Computed values

DFT-r2SCAN predicts that SnNi6Sc12 (Im-3, no. 204) has a mean Bader basin volume (Sc) of 14.1 Å³, a mean Bader basin volume (Ni) of 24.5 Å³ and a mean Bader basin volume (Sn) of 42.2 Å³.

DFT-r2SCAN predicts that Fe4ZrSc (F-43m, no. 216) has a mean Bader basin volume (Sc) of 10.9 Å³, a mean Bader basin volume (Zr) of 15.1 Å³ and a mean Bader basin volume (Fe) of 15.6 Å³.

DFT-r2SCAN predicts that Al2AuHf2 (C2/m, no. 12) has a mean Bader basin volume (Hf) of 16.7 Å³, a mean Bader basin volume (Au) of 29.6 Å³ and a mean Bader basin volume (Al) of 15.0 Å³.

DFT-r2SCAN predicts that Rh6Mo5W (Cmmm, no. 65) has a mean Bader basin volume (W) of 14.1 Å³, a mean Bader basin volume (Mo) of 13.4 Å³ and a mean Bader basin volume (Rh) of 15.5 Å³.

DFT-r2SCAN gives AmYN2 (R-3m, no. 166) a mean Bader basin volume (Y) of 13.2 Å³, a mean Bader basin volume (Am) of 17.7 Å³ and a mean Bader basin volume (N) of 14.7 Å³.

r2SCAN+U predicts that Tl3CuF6 (I4/mmm) has a mean Bader basin volume (Tl) of 24.8 Å³, a mean Bader basin volume (Cu) of 8.6 Å³ and a mean Bader basin volume (F) of 13.9 Å³.

DFT-r2SCAN gives GaFe8Nb3 (R3m, no. 160) a mean Bader basin volume (Nb) of 14.7 Å³, a mean Bader basin volume (Fe) of 12.6 Å³ and a mean Bader basin volume (Ga) of 14.8 Å³.

DFT-r2SCAN gives SnFe4Zr (F-43m, no. 216) a mean Bader basin volume (Zr) of 14.2 Å³, a mean Bader basin volume (Fe) of 13.7 Å³ and a mean Bader basin volume (Sn) of 20.9 Å³.

DFT-r2SCAN predicts that Cs3KO6 (R-3c, no. 167) has a mean Bader basin volume (Cs) of 33.8 Å³, a mean Bader basin volume (K) of 20.3 Å³ and a mean Bader basin volume (O) of 16.1 Å³.

DFT-r2SCAN predicts that Ag2Ca3Si4 (C2/m, no. 12) has a mean Bader basin volume (Ca) of 14.4 Å³, a mean Bader basin volume (Ag) of 26.1 Å³ and a mean Bader basin volume (Si) of 25.4 Å³.

DFT-r2SCAN predicts that Au8Zn (I4/mmm) has a mean Bader basin volume (Au) of 17.9 Å³ and a mean Bader basin volume (Zn) of 11.4 Å³.

DFT-r2SCAN gives ZrVMn4 (R3m) a mean Bader basin volume (Zr) of 15.1 Å³, a mean Bader basin volume (V) of 14.2 Å³ and a mean Bader basin volume (Mn) of 15.6 Å³.